First-principles data

In the lab, unstrained ZnO (P63mc) shows a band gap of 3.2 eV (300 K). B1WC gives BCT-ZnO (ε_[001] = +1.6%, uniaxial) a calculated smallest direct gap of 2.228 eV. PBEsol predicts that K₃VO₄ in I4̄2m has a calculated smallest direct gap of 3.766 eV. HSE06 gives BaAg₂SnS₂Se₂ in C2 (+2% isotropic strain within the (001) plane) a calculated smallest direct gap of 1.802 eV, an energy relative to the unstrained cell of 3.008 meV/atom and a mean in-plane stress, positive in tension of 0.850 GPa. HSE06 gives CaHgO₂ in R3̄m (ε_[112̄0] = +3%, uniaxial) a calculated smallest direct gap of 4.288 eV, an energy relative to the unstrained cell of 3.371 meV/atom and a uniaxial stress, positive in tension of 2.185 GPa. evGW0@r²SCAN predicts that Zn₂As₂O₇ in C2/m has a calculated smallest direct gap of 5.331 eV. PBEsol+D3(BJ) predicts that MgCdZn₂S₄ in P4̄2m ((001) plane strained biaxially by +2%, remaining dimensions unchanged) has a calculated smallest direct gap of 1.935 eV. HSE06 gives HfZrCo₂As₂ in P4̄m2 a calculated smallest direct gap of 1.890 eV. r²SCAN+D3(BJ) gives In₂Al₂P₃As in R3m (+3% isotropic strain within the (0001) plane) a calculated smallest direct gap of 1.256 eV. HSE06 gives BeZn2CdSeTe3 in Pm (at 8 GPa) a calculated smallest direct gap of 2.021 eV. HISS gives Al5As3Sb2 in R3m a calculated smallest direct gap of 1.687 eV. r2SCAN predicts that InAlPSb in R3m (on the lattice of GaAlPSb) (remark: doubtful: the gap is so narrow that the bands may be crossed or inverted) has a calculated smallest direct gap of 0.295 eV. mTASK gives Cu₂ZnHfS₄ in I4̄2m ((001) plane strained biaxially by +1.6%, remaining dimensions unchanged) a calculated smallest direct gap of 1.829 eV. DD-RSH-CAM predicts that Ca2ZnO2Br2 in C2/m has a calculated smallest direct gap of 6.556 eV. HSE06 gives In₂AlGaS₄ in P1 a calculated smallest direct gap of 1.727 eV. r2SCAN predicts that Ba4Ge3O10 in I4/mmm (on the lattice of Ba4Sn3O10) has a calculated smallest direct gap of 0.719 eV. r2SCAN predicts that SrCaMgS3 in C2/c has a calculated smallest direct gap of 3.557 eV.